Calculated properties

orthorhombic B1 Co1 Ta1(201) surface (Pnma)
functional: r2SCAN meta-GGA
surface formation energy: 3.3 J/m^2

monoclinic Mg3 N6 Sb2 Zn1(010) surface (P2$_1$)
functional: r2SCAN+rVV10
remark: may be polar
surface formation energy: 1.8 J/m^2

tetragonal Ge4 Hg10 Te20 Ti1(120) surface (I$\bar{4}$)
functional: r2SCAN+rVV10
remark: perhaps lowered by a distortion
surface formation energy: 0.4 J/m^2

cubic Al1 Ge1 Ru2(331) surface (Fm$\bar{3}$m)
functional: r2SCAN meta-GGA
surface formation energy: 2.2 J/m^2

WRh3 (P63/mmc), (0001) surface
functional: r2SCAN meta-GGA
surface formation energy: 2.6 J/m^2

monoclinic Sb3 Zr1(001) surface (P2$_1$/m)
functional: r2SCAN+D4
surface formation energy: 0.2 J/m^2

triclinic Ag1 Cd4 Gd1 Hg6 Se8 Te4(110) surface (P1)
functional: r2SCAN+rVV10
surface formation energy: 0.3 J/m^2

orthorhombic Ba1 Cd1 S2(101) surface (Pnma)
functional: r2SCAN+rVV10
surface formation energy: 0.6 J/m^2

Mg9In14GeS32 (P1), (1-14) surface
functional: r2SCAN meta-GGA
surface formation energy: 0.6 J/m^2

Nb5WOs2 (P-4m2), (001) surface
functional: r2SCAN meta-GGA
surface formation energy: 3.0 J/m^2

Tm3Pd3Ga8 (Immm), (001) surface
functional: r2SCAN meta-GGA
surface formation energy: 1.3 J/m^2

tetragonal Co1 Pt1(102) surface (P4/nmm)
functional: r2SCAN meta-GGA
remark: perhaps lowered by a distortion
surface formation energy: 1.8 J/m^2